DFT results

Task: estimate the LAK on r2SCAN geometries result for a Ga atom (bonded to 4 O; to 5 O without the defect; 2.36 Å from the defect) at an O vacancy (charge +2; the missing O was bonded to 1 In and 2 Ga; nearest metals Ga at 2.4 Å, Ga at 2.6 Å, In at 2.6 Å, In at 3.0 Å and Ga at 3.1 Å) in amorphous In-Ga oxide (In:Ga = 1:5) (remark: such values missed their lab check; a learned potential made the glass; includes a lasting rearrangement of the glass).
Answer: quadrupole interaction constant C_Q of the ⁷¹Ga nucleus -12.1 MHz

Q: What does HSE06 on r2SCAN geometries give for a Ga atom (neighbours O at 1.84, 1.92, 1.96 and 2.21 Å; H at 1.58 Å; nearest metal Ga at 3.14 Å; 1.58 Å from the defect) at an O vacancy holding two H (charge 0; as two H on metals; the missing O was bonded to 2 In and 1 Ga; nearest metals Ga at 1.9 Å, Ga at 2.7 Å, In at 2.9 Å, Ga at 3.2 Å and In at 3.3 Å) in amorphous indium gallium oxide with an atomic In:Ga ratio of 1:2 (remark: such values missed their lab check; a learned potential made the glass)?
A: The quadrupole interaction constant C_Q of the ⁷¹Ga nucleus is -26.1 MHz and the EFG asymmetry parameter η is 0.35.

Q: What does r²SCAN give for a Ga atom (bonded to 4 O at 1.83 to 1.87 Å) (the 2nd highest in coupling of 3 such) in amorphous gallium zinc oxide with an atomic Ga:Zn ratio of 5:1 (defect-free, melt-quenched sample 4) (remark: such values missed their lab check; a learned potential made the glass)?
A: The quadrupole interaction constant C_Q of the ⁷¹Ga nucleus is 12.6 MHz and the EFG asymmetry parameter η is 0.38.

Task: estimate the r²SCAN result for a Ga atom (bonded to 5 O at 1.85 to 2.01 Å) in amorphous gallium zinc oxide with an atomic Ga:Zn ratio of 2:1 (defect-free, melt-quenched sample 6) (remark: such values missed their lab check; a learned potential made the glass).
Answer: quadrupole interaction constant C_Q of the ⁷¹Ga nucleus -9.3 MHz and EFG asymmetry parameter η 0.65

Q: What does r²SCAN give for a Ga atom (bonded to 4 O at 1.82 to 1.86 Å) (the lower in coupling of 2 such) in amorphous Ga2O3 (defect-free, quenched sample 8) (remark: such values missed their lab check; a learned potential made the glass)?
A: The quadrupole interaction constant C_Q of the ⁷¹Ga nucleus is -13.7 MHz and the EFG asymmetry parameter η is 0.51.